Computed values

* pseudomorphic Si0.5Ge0.5 on Si(001), Ge atom (bonded to 3 Si at 2.42 to 2.49 Å; 2.0 Å from the defect's centre; 0.8 Å into the Si0.5Ge0.5 from the interface) at a Si vacancy (charge -1; spin moment 1 μB; 2.1 Å into the Si0.5Ge0.5 from the interface) in a stack: hybrid DFT (HSE06) (remark: one small model of the interface) q_IAO(Ge) in the ground state -0.23 e
* HfO2/SiO2 on Si0.75Ge0.25(001) strained to Si, Ge atom (bonded to 3 Si at 2.41 to 2.44 Å; 2.0 Å from the defect's centre; 7.5 Å into the Si0.75Ge0.25 from the Si0.75Ge0.25/SiO2 interface at the channel's lower face) at a Si vacancy (charge -2; 7.3 Å into the Si0.75Ge0.25 from the Si0.75Ge0.25/SiO2 interface at the channel's upper face) in a stack: hybrid DFT (HSE06) (remark: one small model of the interface; the alloy is an ordered stand-in; an unsure alignment) q_IAO(Ge) in the ground state -0.29 e
* SiO2 on Si0.5Ge0.5(001) pseudomorphic to Si, Ge atom (bonded to 2 Si at 2.36 to 2.38 Å and 2 Ge at 2.42 to 2.43 Å; 3.3 Å from the defect's centre; 7.6 Å into the Si0.5Ge0.5 from the other interface) at interstitial H (charge +1; 8.3 Å into the Si0.5Ge0.5 from the interface) in a stack: hybrid DFT (HSE06) (remark: one small model of the interface; the alloy is an ordered stand-in) q_IAO(Ge) in the ground state -0.06 e